Simulation summary

| Formula | System | Method | Result |
|---|---|---|---|
| second transition state in the aqueous oxidation of the Si-Si bond of SiH3-SiH3 (a cluster model of silicon) by HO2⁻ | 2 further explicit waters, etchant at 1 mol/L, multistep oxidation; at this point: Si-O forms, Si-Si breaks and O-O breaks | B3LYP-D4/C-PCM | internuclear distance of the scissile Si–Si bond to the leaving group 2.460 Å; magnitude of the imaginary frequency ν‡ 531 cm^-1; length of the partially formed Si-O bond 2.517 Å; ∠(forming bond, bond to LG) 42 deg |
| third transition state in the aqueous cleavage of the Si-Si bond of Si(OH)3-SiH2SiH3 (a cluster model of silicon) by water | 3 further explicit waters, in pure water, associative path; at this point: 2 H transfers | B3LYP-D4/C-PCM | internuclear distance of the scissile Si–Si bond to the leaving group 3.993 Å; magnitude of the imaginary frequency ν‡ 803 cm^-1 |
| fifth transition state in the aqueous cleavage of the Si-Si bond of SiF3-SiH2OH (a cluster model of silicon) by HF2⁻ | 3 further explicit waters, etchant at 1 mol/L, associative path; at this point: 3 H transfers | B3LYP-D4/C-PCM | internuclear distance of the scissile Si–Si bond to the leaving group 4.381 Å; magnitude of the imaginary frequency ν‡ 734 cm^-1 |
| first transition state in the aqueous cleavage of the Si-Si bond of Si(OH)F-Si on an edge of a ten-atom cage cut from silicon and capped with H, as on a (100) face (a cluster model of silicon) by HF with H3O⁺ | 3 further explicit waters, etchant at 1 mol/L, its parts already together, associative path; at this point: Si-F forms and H transfer | B3LYP-D4/C-PCM | internuclear distance of the scissile Si–Si bond to the leaving group 2.344 Å; magnitude of the imaginary frequency ν‡ 200 cm^-1; length of the partially formed Si-F bond 2.337 Å; ∠(forming bond, bond to LG) 85 deg |
| first intermediate in the aqueous cleavage of the Si-Si bond of Si(NH2)3-SiH3 (a cluster model of silicon-rich nitride) by F⁻ | 3 further explicit waters, etchant at 1 mol/L, associative path; at this point: adduct | B3LYP-D4/C-PCM | internuclear distance of the scissile Si–Si bond to the leaving group 2.371 Å; internuclear separation R(Si–F) of the new bond 1.821 Å; angle of the new bond relative to the bond to the leaving group 84 deg |
| the first intermediate in the aqueous cleavage of the Si-Si bond of SiF3-SiH3 (a cluster model of silicon) by F⁻ with NH4⁺ | 3 further explicit waters, etchant at 1 mol/L, its parts already together, associative path; at this point: adduct | B3LYP-D4/C-PCM | internuclear distance of the scissile Si–Si bond to the leaving group 2.345 Å |
| the third transition state in the aqueous cleavage of the Si-Si bond of Si(OH)2-Si on an edge of a ten-atom cage cut from silicon and capped with H, as on a (100) face (a cluster model of silicon) by HF2⁻ with NH4⁺ | 3 further explicit waters, etchant at 1 mol/L, its parts already together, associative path; at this point: 3 H transfers | B3LYP-D4/C-PCM | internuclear distance of the scissile Si–Si bond to the leaving group 4.210 Å; magnitude of the imaginary frequency ν‡ 852 cm^-1 |
| aqueous-phase Si(OH)3-Si(SiH3)3 | starting structure, before any attack on the bond at the dash | B3LYP-D4/C-PCM | internuclear distance of the scissile Si–Si bond to the leaving group 2.333 Å |
| intermediate in the aqueous cleavage of the Si-Si bond of SiF3-SiH3 (a cluster model of silicon) by HF with H3O⁺ | 3 further explicit waters, etchant at 1 mol/L, its parts already together, associative path; at this point: adduct | B3LYP-D4/C-PCM | internuclear distance of the scissile Si–Si bond to the leaving group 2.343 Å |
| the second intermediate in the aqueous cleavage of the Si-Si bond of SiH2(SiH3)-SiH3 (a cluster model of silicon) by F⁻ | 4 further explicit waters, etchant at 1 mol/L, associative path; at this point: with the bond broken and a new group on the center | B3LYP-D4/C-PCM | internuclear distance of the scissile Si–Si bond to the leaving group 4.336 Å |
| intermediate in the aqueous oxidation of the Si-Si bond of SiF-Si at a corner of a ten-atom cage cut from silicon and capped with H, as on a (111) face (a cluster model of silicon) by ClO⁻ | 3 further explicit waters, etchant at 1 mol/L, multistep oxidation; at this point: adduct | B3LYP-D4/C-PCM | internuclear distance of the scissile Si–Si bond to the leaving group 2.385 Å; internuclear separation R(Si–O) of the new bond 1.859 Å; angle of the new bond relative to the bond to the leaving group 82 deg |
| first transition state in the aqueous oxidation of the Si-Si bond of SiF3-Si(SiH3)(GeH3)2 (a cluster model of SiGe) by H2O2 | 3 further explicit waters, etchant at 1 mol/L, multistep oxidation; at this point: Si-O forms and H transfer | B3LYP-D4/C-PCM | internuclear distance of the scissile Si–Si bond to the leaving group 2.340 Å; magnitude of the imaginary frequency ν‡ 425 cm^-1; length of the partially formed Si-O bond 1.963 Å; ∠(forming bond, bond to LG) 91 deg |
| third transition state in the aqueous cleavage of the Si-Si bond of SiF3-SiH(SiH3)2 (a cluster model of silicon) by F⁻ | 3 further explicit waters, etchant at 1 mol/L, associative path; at this point: Si-Si breaks | B3LYP-D4/C-PCM | internuclear distance of the scissile Si–Si bond to the leaving group 3.481 Å; magnitude of the imaginary frequency ν‡ 48 cm^-1 |
| transition state in the aqueous oxidation of the Si-Si bond of SiH(OH)2-SiH3 (a cluster model of silicon) by H2SO5 | 3 further explicit waters, etchant at 1 mol/L, its parts already together, one-step oxidation; at this point: 2 Si-O bonds form, Si-Si breaks, O-O breaks and 3 H transfers | B3LYP-D4/C-PCM | internuclear distance of the scissile Si–Si bond to the leaving group 2.360 Å; magnitude of the imaginary frequency ν‡ 486 cm^-1; length of the partially formed Si-O bond 2.068 Å; ∠(forming bond, bond to LG) 82 deg |
| the first transition state in the aqueous cleavage of the Si-Si bond of SiH(OSiH3)(SiH3)-SiH3 (a cluster model of silicon's native oxide) by HF2⁻ with NH4⁺ | 3 further explicit waters, etchant at 1 mol/L, its parts already together, associative path; at this point: Si-F forms and 2 H transfers | B3LYP-D4/C-PCM | internuclear distance of the scissile Si–Si bond to the leaving group 2.345 Å; magnitude of the imaginary frequency ν‡ 440 cm^-1; length of the partially formed Si-F bond 2.567 Å; ∠(forming bond, bond to LG) 73 deg |